Calculated properties

[HSE06] MgHg₂Se₃ [Cc]: calculated Eg = 1.00 eV
[r²SCAN] W₃NiB₃ [Cmcm]: calculated Eg = 0.00 eV
[HSE06+D3] α-CdCrO₄: calculated Eg = 3.68 eV
[HSE06] Bi₃SbS₆ [P2₁/m]: calculated Eg = 1.53 eV